Computed values

Compound; Symmetry; Functional; Result
BaLaAu2As2; P-3m1; PET-OMat-S (machine-learned potential); K_0 62 GPa
CdIn2GeAs4; I-42m; DFT (PBEsol); "Voigt–Reuss–Hill shear modulus 27.39 GPa; Young's modulus (Voigt–Reuss–Hill average) 70.99 GPa; C11 83.35 GPa; C12 45.43 GPa; C13 46.42 GPa; C33 78.82 GPa"